When a surface Zr atom (bonded to 6 O, and to P of the adsorbate; 1.1 Å below the adsorbate-free surface's top heavy atom) beside intact adsorbed PH3 on ZrO2(-111) (monoclinic, clean surface) (at a coverage of 0.75/nm²) is calculated with r2SCAN on r2SCAN+rVV10 geometries, the ground-state Bader charge of Zr is 2.61 e and the Bader charge of Zr with the core hole (hole charge included) is 2.63 e.
When As on Ga's site next to O on As's site in zinc-blende GaAs in F-43m (charge +1, C3v symmetry) is calculated with r2SCAN meta-GGA, the O–Ga separation averaged over 3 neighbours of the defect's oxygen atom (64-site supercell, single-k-point sampling) is 1.999 Å and the net integrated spin magnetization is 0 μB.
When the aqueous cleavage of the Si-O bond of SiF3-OGa(OH)2(H2O) (a cluster model of a silicate of Ga) by F⁻ (3 further explicit waters, etchant at 1 mol/L, associative path) is calculated with ωB97M-V/SMD//B3LYP-D4 (remark: this method missed its lab check; includes the metal's uptake of water; the metal may hold too few waters; forms with a further bridge, which can be much lower, were left out), the Gibbs energy change ΔG for forming the prereaction complex from the separated reactants at 25 °C is -8.2 kJ mol⁻¹, the ΔG_TS1 relative to the sum of the isolated reactants (Si–F bond making, T = 25 °C) is 4.9 kJ mol⁻¹, the G_rel of the 1st intermediate (adduct, T = 25 °C, referenced to separated reactants) is -33.9 kJ mol⁻¹, the Gibbs free energy of the second transition state (H transfer) relative to the separated reactants at 25 °C is -19.7 kJ mol⁻¹, the Gibbs energy ΔG of the 2nd intermediate (addition complex) relative to the infinitely separated reactants at 25 °C is -27.9 kJ mol⁻¹ and the relative Gibbs energy of the third transition state (Si-O bond formation, 25 °C, separated reactants = 0) is -10.7 kJ mol⁻¹.
We ran HSE06 hybrid DFT on Al on Si's site next to N on O's site in HfSiO4 in I41/amd (charge +1, spin 1/2, about C1 symmetry, nucleus: O with 1 Si at 1.60 Å and 2 Hf at 2.13 to 2.33 Å, 2.49 Å from the atom with the most spin) (remark: this charge is never the stable one) and found that its atomic p spin population ρ_p (PAW sphere) is 0.042 electrons.